Formula	Space group	Functional	Remark	CBM effective mass [mₑ]
monoclinic BiCl2ScSe2	#8	LDA	-	0.71
InGa5B2P8	R3m	r2SCAN	doubtful: the gap is so narrow that the bands may be inverted	0.23
tetragonal AlAsB2P2	#119	TASK	doubtful	0.31
monoclinic ordered Sc0.375In0.375Al0.25N	#10	r²SCAN+D3(BJ)	-	0.86
tetragonal AlNaS2	#122	LDA	-	0.28
rhombohedral BaS3Zr	#167	PBEsol	doubtful	0.31
rhombohedral BiF6K3	#146	PBEsol	-	1.41
tetragonal ordered Ba0.25Sr0.5Ca0.25O	#123	AM05	-	0.53
trigonal CdHgTe3Zn	#156	mBJ	-	0.10
triclinic Br3CdCl2IIrRb	#1	PBEsol	-	1.54
tetragonal Ba3Ga2O6	#139	SCAN+rVV10	-	0.37
rhombohedral Ga3O8ScZn2	#166	PBEsol	-	0.26